## fluorite-type PtSn2 [Fm-3m], Al_{Pt} defect, 1 in 8
r²SCAN results
remark: doubtful
substitution energy: 2.2 eV

## tetragonal PtPd9Bi2 [P4/mmm], Zn_{Pd} defect (site 2 of 4), 1 in 18
HSE06 results
density of states within about 0.4 eV of the Fermi level: 0.395 states/eV per atom

## monoclinic Ag2InSe2S(010) surface [Cc], 6.2 Å film
LDA results
remark: doubtful: it includes the strain energy of another functional's geometry
surface energy: 0.6 J/m2

## triclinic Fe2Pd2Ni3Pt3 [P1]
r²SCAN results
volume: 13 Å³/atom

## orthorhombic ordered Cs0.5Rb0.5S [Imm2]
PBEsol results
energy of formation: -1.0 eV/atom

## BaRuPtO6 [P312], neutral O interstitial, 27-atom cell, from the pure elements
SevenNet-l3i5 (machine-learned potential) results
defect formation energy: 0.8 eV

## MgGdAg [P-62m], (10-10) surface, 13.2 Å film
LDA (VWN) results
remark: not the ground state
density of states within about 0.2 eV of the Fermi level: 1.574 states/eV per atom
spin polarisation near the Fermi level: -31.70 %
largest spin moment on one atom: 6.987 μB

## orthorhombic CaMn2NAs [Cmcm]
HSE06 results
calculated widest gap near the Fermi level: 1.467 eV
calculated gap between filled and empty levels: 1.467 eV
largest spin moment on one atom: 3.613 μB